Compound & System & Theory & Remark & Result \\
\hline
normal As–As bond in the vicinity of the In0.5Ga0.5As(001)/Al2O3 interface (In0.5Ga0.5As with As termination) & 1.2 Å into the In0.5Ga0.5As from interface 1, the upper As-terminated (001) face of In0.5Ga0.5As against Al2O3, total charge 0, reaction: among the atoms of As-As + H2, a step that breaks As-As and H-H and forms As-H and As-H & RPBE & one path at one site in one model; not checked against measurements & energy of the initial state relative to the neutral site alone and H2 in the gas 0.51 eV; energy of the final state relative to the neutral site alone and H2 in the gas 0.91 eV \\
amorphous Si3N4 with 4.3 NH2 and 4.3 NH per 100 Å² of surface & reaction C4H7O2* + H* → C3H8 + CO2* at a full inhibitor layer of butanoic acid (bound by nPrCOOH + NH2* → C4H7O2* + NH3; 4.3 per nm²), supercell area of 1.16 nm² & HSE06-D3(BJ)//r²SCAN+rVV10 & r2SCAN+rVV10 missed its lab check on layers' densities and losses; its edge-sharing tetrahedra may be unusually reactive; one patch of a glass that a learned potential made; the slab has a lower form & activation barrier 3.77 eV; reaction energy (to the adsorbed products) 0.26 eV; reaction energy (to the separated products) 0.58 eV; desorption energy of the gaseous product 0.33 eV \\